1. monoclinic ZrO2 (P21/c), La on Zr's site next to Sc on Zr's site, charge -1, spin 1/2, about C1 symmetry, nucleus: Sc with 7 O at 2.03 to 2.66 Å, part of the defect, 2.04 Å from the atom with the most spin: hybrid DFT (HSE06) (remark: transition-metal guests' couplings missed their lab check; this charge is never the stable one) ⁴⁵Sc isotropic hfc constant -12.0 MHz, axial anisotropic part b of the scandium-45 hyperfine tensor (A∥ = a + 2b) 0.88 MHz
2. rutile GeO2 (P42/mnm), Sc on Ge's site, charge 0, spin 1/2, about Cs symmetry, nucleus: Sc with 6 O at 1.96 to 2.16 Å, part of the defect, 2.16 Å from the atom with the most spin: DD-PBE0 on HSE06 geometries (remark: transition-metal guests' couplings missed their lab check) ⁴⁵Sc isotropic hfc constant -11.4 MHz, axial anisotropic part b of the scandium-45 hyperfine tensor (A∥ = a + 2b) 0.30 MHz
3. AlN, Sc_Al–V_N, charge -1, spin 1, about Cs symmetry, nucleus: Sc with 3 N at 2.11 to 2.16 Å, part of the defect and with the most spin: hybrid DFT (HSE06) (remark: transition-metal guests' couplings missed their lab check; the orbital term is left out, and may be large) ⁴⁵Sc isotropic hfc constant 10.4 MHz, axial anisotropic part b of the scandium-45 hyperfine tensor (A∥ = a + 2b) 5.56 MHz